Calculated properties

[DD-PBE0 on HSE06 geometries] baddeleyite-type HfO2, nearest-neighbor Ti_Hf–F_O pair, charge 0, spin 1/2, on the O site with 3 Hf at a mean 2.08 Å, about C1 symmetry, nucleus: Ti with 6 O at 2.00 to 2.32 Å and 1 F at 2.21 Å, part of the defect and with the most spin (remark: transition-metal guests' couplings missed their lab check; much of the isotropic part may be the PAW potential's error; the orbital term is left out, and may be large): A_iso(⁴⁷Ti) = 46.0 MHz
[DD-PBE0 on HSE06 geometries] anatase TiO2 (space group I41/amd, #141), nearest-neighbor Y_Ti–Y_Ti pair, charge -1, spin 1/2, about C1 symmetry, nucleus: Ti with 6 O at 1.80 to 2.25 Å, 2.25 Å from the atom with the most spin: A_iso(⁴⁷Ti) = 1.76 MHz, A_dip(⁴⁷Ti) (A∥ = A_iso + 2A_dip) = -0.07 MHz, C_Q(⁴⁷Ti) = -35.4 MHz, spin density integrated over the atom's Voronoi cell = -0.011 electrons
[DD-PBE0 on HSE06 geometries] tetragonal SrTiO3 (space group I4/mcm), Ag on Ti's site, charge -1, spin 1, about C1 symmetry, nucleus: Ti with 6 O at 1.84 to 2.06 Å, 3.9 Å from the atom with the most spin, mean of 3 alike (remark: hardly checked against measurements for such a metal; some of the distortion may be the host's own): A_iso(⁴⁷Ti) = -5.61 MHz, A_dip(⁴⁷Ti) (A∥ = A_iso + 2A_dip) = -0.99 MHz
[PBEsol on HSE06 geometries] wurtzite AlN (space group P63mc, #186), nearest-neighbor Y_Al–Ti_Al pair, charge 0, spin 1/2, about Cs symmetry, nucleus: Ti with 4 N at 1.96 to 2.05 Å, part of the defect and with the most spin (remark: transition-metal guests' couplings missed their lab check; much of the isotropic part may be the PAW potential's error; the orbital term is left out, and may be large): A_iso(⁴⁷Ti) = 24.5 MHz
[r2SCAN on HSE06 geometries] HfZrO4 (space group Pc), N on O's site next to Ti on Hf's site, polar orthorhombic phase, Hf and Zr in alternate (001) planes, charge 0, spin 1/2, on the O site with 2 Hf and 1 Zr at a mean 2.11 Å, about C1 symmetry, nucleus: Ti with 1 N at 1.94 Å and 6 O at 2.02 to 2.32 Å, part of the defect, 1.94 Å from the atom with the most spin (remark: transition-metal guests' couplings missed their lab check; this charge is never the stable one; in a test radical the isotropic part was over 25% off the all-electron value): A_iso(⁴⁷Ti) = 6.75 MHz, A_dip(⁴⁷Ti) (A∥ = A_iso + 2A_dip) = -0.37 MHz